Computed values

gaseous ClO2F⁺, doublet, in loosely held pieces, cation of: fluorodioxochlorine / ωB97X-D3(BJ) / harmonic vibrational wavenumber (mode 1 of 6, in increasing order) 66 cm⁻¹ / harmonic vibrational wavenumber (mode 2 of 6, in increasing order) 90 cm⁻¹ / harmonic vibrational wavenumber (mode 3 of 6, in increasing order) 132 cm⁻¹ / harmonic vibrational wavenumber (mode 4 of 6, in increasing order) 553 cm⁻¹ / harmonic vibrational wavenumber (mode 5 of 6, in increasing order) 1223 cm⁻¹ / harmonic vibrational wavenumber (mode 6 of 6, in increasing order) 1483 cm⁻¹
a 5-atom Cu cluster on bare NiAl(110), lowest form found, unreacted with the surface / RPBE (remark: the same calculation in r2SCAN+rVV10 missed its lab check) / per-atom dissociation energy of the supported cluster into isolated adatoms 0.16 eV / energy to remove one atom from the cluster as an isolated adatom 0.34 eV / formation energy per metal atom (reference: bulk metal) 0.30 eV / energy released per atom on forming the adsorbed cluster from free gas-phase atoms (positive if exothermic) 2.74 eV / E$_{frag}$ (3 + 2 atoms, fragments adsorbed) 0.41 eV
a-Ga-Zn-O (cation ratio Ga:Zn = 5:1), Ga atom (bonded to 5 O; 3.98 Å from the defect) at an O vacancy holding one H (charge +1; as H on metal; the missing O was bonded to 3 Ga; nearest metals Ga at 2.0 Å, Ga at 2.4 Å, Ga at 2.5 Å, Ga at 3.1 Å and Zn at 3.5 Å) / r2SCAN meta-GGA (remark: such values missed their lab check; a learned potential made the glass; the sign means little, as η is near 1) / ⁷¹Ga quadrupolar coupling constant C_Q 11.6 MHz / quadrupolar asymmetry parameter η$_Q$ 0.91
non-crystalline Al$_2$SiO$_5$, one H2O molecule, passing through a ring of 4 Al, 2 Si and 6 O at one periodic cell's bottleneck, centred 1.54 Å from the nearest atom of the undisturbed structure, closest contact 1.48 Å between H of the gas and O of the glass / r2SCAN+rVV10 (remark: a learned potential made the glass; bonds of the glass change; for the intact gas, which may also react with the glass; a lower path may be missing) / jump length across the barrier 3.5 Å / maximum net displacement of a glass atom in the jump over the barrier 0.6 Å / single-hop migration barrier from the shallower site (coarser settings) 0.35 eV / single-jump E$_a$ from the more stable side (coarser settings) 1.08 eV
borophosphosilicate glass with a 3:2:14 molar ratio of boron to phosphorus to silicon (model composition Si$_{28}$B$_6$P$_4$O$_{75}$), reaction B-O + H2O → B-OH + H-O of one molecule with one B-O bond, one typical scissile bond of 1.37 Å, first coordination shell of the attacked B: 3 O, of the leaving O: 1 B and 1 Si subtending 138° / PBE0-D3(BJ) on r2SCAN+rVV10 geometries (remark: the same calculation in r2SCAN+rVV10 missed its lab check on reaction energies; the glass is a bond-switching model) / energy of reaction from the separated gas molecule and glass, negative when energetically favored -0.12 eV
H at an interstitial site in a-InGaZnO$_4$, 168-atom cell, configuration 4 / HISS + transition-state theory with r2SCAN prefactors (remark: a learned potential made the glass; the activation energy is too high, to judge by measurements) / log10 of the defect diffusion coefficient in cm²/s for charge state +1 at 100 °C -22.3 / log10 of the defect diffusion coefficient in cm²/s for charge state +1 at 200 °C -17.7 / log10 of the defect diffusion coefficient in cm²/s for charge state +1 at 300 °C -14.7 / log10 of the defect diffusion coefficient in cm²/s for charge state +1 at 400 °C -12.5
amorphous indium gallium zinc oxide (In:Ga:Zn = 1:2:1 in atomic ratio) with interstitial hydrogen, sample-averaged / r2SCAN + transition-state theory (remark: a learned potential made the glass; the activation energy is too high, to judge by measurements) / log10 of the defect diffusion coefficient in cm²/s for charge state +1 at 100 °C -19.0 / log10 of the defect diffusion coefficient in cm²/s for charge state +1 at 200 °C -15.3 / log10 of the defect diffusion coefficient in cm²/s for charge state +1 at 300 °C -12.9 / log10 of the defect diffusion coefficient in cm²/s for charge state +1 at 400 °C -11.2
indium(III) phosphide [No. 216], substitutional Ge solute on the P site at a coherent (111) twin boundary, rotation-type twin, net charge -1, vs. the equivalent bulk site on whichever side of the polar fault is lower in energy / r2SCAN (VASP) (remark: not checked against measurements; uncertain by about 0.005 eV from the potential step across the fault) / site energy at 1.3 Å from the fault center toward the cation face (hexagonal stacking) 0.020 eV / relative energy of the site in a cubic-stacked layer 2.1 Å from the fault centre towards the anion-terminated face 0.008 eV / segregation energy in a cubic-stacked layer 4.7 Å from the fault centre towards the cation face 0.015 eV / relative energy of the site in a cubic-stacked layer 5.6 Å from the fault centre towards the anion-terminated face 0.000 eV
a-Si:H with 10 at.% H (H$_{12}$Si$_{108}$ model), reaction Si-Si + NH3 → Si-NH2 + H-Si of one molecule with one Si-Si bond, at one 2.45 Å bond picked for a low product, with the attacked Si bonded to 1 H and 3 Si, and the leaving Si to 4 Si at angles of 109°, 119° and 122° to the bond / rev-vdW-DF2 on r2SCAN+rVV10 geometries (remark: the same calculation in r2SCAN+rVV10 missed its lab check on reaction energies; a learned potential made the glass; some cells of the glass have a lower form; the energy may include a settling of the glass) / energy of reaction from the separated gas molecule and glass, negative when energetically favored -1.41 eV
amorphous In-Ga-Zn oxide (In:Ga:Zn = 4:2:3), O atom (bonded to 3 In and 1 Zn; to 2 In and 1 Zn without the defect; 3.45 Å from the defect) at an O vacancy (charge +2; the missing O was bonded to 2 In and 1 Zn; nearest metals Zn at 2.0 Å, In at 2.4 Å, In at 2.6 Å, In at 3.1 Å and Zn at 3.1 Å) / LAK on r2SCAN geometries (remark: such values missed their lab check; a learned potential made the glass) / electric quadrupole coupling constant C_Q of the O-17 nucleus -2.51 MHz
CF$_2$ adsorbed on H-terminated 4H-SiC(0001), with one H on each top Si atom, molecular adsorption, coverage 1.02 nm⁻² / RPBE-D3//r2SCAN+rVV10 (remark: not checked against measurements; at best metastable, as a reacted form is lower in r2SCAN+rVV10) / binding energy to the surface (negative if bound) -0.09 eV
POF⁺ formation from gaseous POF$_2$⁺ by neutral loss of F / ωB97M-V//ωB97X-D3(BJ) (remark: not checked against measurements) / dissociation energy at 0 K 5.03 eV